DFT results

Ag2MgGeSe4 (I-4) | r2SCAN and r2SCAN+rVV10 | high-frequency dielectric constant ε_∞: 7.14 | lattice contribution to the permittivity ε_latt: 2.57 | refr. index: 2.67 | optical birefringence: 0.028 | optical reflectivity at photon energies below E_g: 0.207 | electronic dipole polarizability: 32.6 Å³ per formula unit
Ni₄O₈Zn (R3̄m, #166) | HSE | high-frequency dielectric constant ε_∞: 6.77 | refr. index: 2.60 | optical birefringence: 1.006 | optical reflectivity at photon energies below E_g: 0.198 | electronic dipole polarizability: 21.5 Å³ per formula unit
alpha-F₂Pb | HSE | high-frequency dielectric constant ε_∞: 3.28 | refr. index: 1.81 | optical birefringence: 0.031 | optical reflectivity at photon energies below E_g: 0.083 | electronic dipole polarizability: 4.94 Å³ per formula unit [measured: refractive index = 1.83 (orthorhombic, powder, average index); F2Pb (phase not stated): electronic permittivity = 3.08]
AuF₅Mg (P1̄, #2) | r²SCAN | high-frequency dielectric constant ε_∞: 2.48 | lattice contribution to the permittivity ε_latt: 2.32 | refr. index: 1.57 | optical birefringence: 0.229 | optical reflectivity at photon energies below E_g: 0.050 | electronic dipole polarizability: 7.53 Å³ per formula unit